DFT results

r2SCAN+rVV10 gives the reaction BH3(g) → BH2* + H* (dissociative adsorption) at two neighbouring atoms of a step's edge (bare Si and bare Si) on stepped Si(001)-(2×1) with nonrebonded SB steps, H-terminated except at the reaction site (4.73 nm² slab cell) a zero-point vibrational contribution to ΔE_ads in the pre-reaction state of 0.07 eV and a zero-point vibrational contribution to the energy of reaction, with the separated reactants as the zero of energy and the product as the final state of 0.07 eV.
RPBE gives a nitrogen adatom on copper (100) (remark: not checked against measurements) an adsorption energy referenced to the isolated gas-phase atom (negative if bound) of -4.186 eV.
DD-RSH-CAM predicts that a Ba_Sn center in rutile SnO2 has a 0–0 transition energy for hole capture starting from charge state -1 of 2.10 eV, a relaxation energy E_rel (hole capture, initial charge -1) of 1.05 eV, a mean phonon energy Eph for capture of a hole by the -1 charge state of 48 meV, a lower bound on the Huang–Rhys factor S for hole capture in charge state -1 of 21.9, a classical energy barrier for hole capture by multiphonon emission at charge -1 of 0.26 eV and a photoluminescence peak energy for radiative recombination of a valence-band hole with the defect in charge state -1 of 1.04 eV.
r2SCAN+rVV10 predicts that a Cd_B center in h-BN (remark: this charge state isn't settled) has a distance between Cd and its nearest neighbor N in the -2 charge state of 2.14 Å and a cadmium displacement from the lattice site in the -2 charge state of 1.17 Å.
r2SCAN+rVV10 predicts that the reaction aniline → NHPh* + H* (by N-H scission) on bare amorphous HfO2 (1.19 nm² cell) (remark: one patch of a glass that a learned potential made) has a H–O separation at the saddle point for the bond that forms of 1.18 Å, a N–Hf separation at the saddle point for the bond that forms of 2.25 Å, a dTS(N–H) of the bond cleaved in the reaction of 1.37 Å, a lower bound on the magnitude of the imaginary vibrational frequency at the transition state of 894 cm-1 and a ΔZPE‡ relative to the separated reactants of -0.09 eV.
ωB97M-V without VV10//ωB97X-D3(BJ) predicts that gaseous Mo(EtCp)(CO)(NO) (name: carbonyl(ethylcyclopentadienyl)(nitrosyl)molybdenum) (remark: not checked against measurements) has a static electronic polarizability (αxx + αyy + αzz)/3 of 21.7 Å^3.
HSE06 on r2SCAN+rVV10 geometries gives a heterostructure of monolayer WS2 on polar monolayer CuBiP2S6 (2x2 on 1x1, misfit strain in the polar layer, its P away from WS2, Cu-free side at the interface) (remark: not checked against measurements) an Ev of WS2 (vacuum level below the polar layer set to zero) of -5.800 eV, a conduction band edge difference (WS2 minus polar layer) of 0.158 eV and a WS2 CB edge vs. vacuum below the polar layer of -3.507 eV.
r2SCAN-D4//ωB97X-D3(BJ) predicts that the reaction GeHI3(g) → GeHI2(g) + I(g) (remark: not checked against measurements) has a bond dissociation energy at 0 K of 2.43 eV.